crystal  symmetry  system  theory  work function [eV]  experimental value
(101) O₁₃Ti₇ surface  C2/m  -  r²SCAN  4.28  -
(110) Au₇Ir₃Zr₅ surface  Cmcm  -  r²SCAN  3.77  -
(001) BaIn₄Ir surface  Pmma  -  r²SCAN  2.73  -
(112̄8) B₈HfHo₂Sc surface  P6/mmm  -  r²SCAN  3.44  -
(111) C54-Si₂Ti surface  -  -  r²SCAN  4.52  Si2Ti (Fddd): work function 4.1 eV
(101̄1) NiPt₂Sc₃ surface  P3̄m1  NSP calculation  r²SCAN  3.38  -
Nd2NiSn  Cmcm  (010) surface, no spin  PBEsol  3.02  -
(101) PTc₂ surface  Pnma  -  r²SCAN  4.83  -
Ta4PtZn2  Cmmm  (112) surface  r²SCAN  4.28  -
(010) Hf₅N₂Zr₂ surface  C2/m  -  r²SCAN  3.40  -
RhCuAl2  Cmme  (221) surface  r²SCAN  4.56  -
V4AlC3 MAX phase  P63/mmc  (10-10) surface  r²SCAN  4.24  -
(0001) B₈Hf₅Mg₂ surface  P3̄m1  -  r²SCAN  4.20  -
Ca3CrN3  P63/m  (10-10) surface, no spin  r²SCAN  2.45  -
(010) C₄NNbTaTi₃ surface  Cm  -  r²SCAN  3.46  -
(0001) CI₂Nb₂ surface  P3̄m1  -  r2SCAN+D4  3.88  -